HSE predicts that B-Ta2O5 has a shortest distance from Ta to its first shell of neighbours of 1.835 Å and a longest distance from Ta to its first shell of neighbours of 2.146 Å.
r²SCAN gives TaNb2Ni2Al7 (Cm, no. 8) a shortest distance from Ta to its first shell of neighbours of 2.703 Å and a longest distance from Ta to its first shell of neighbours of 2.882 Å.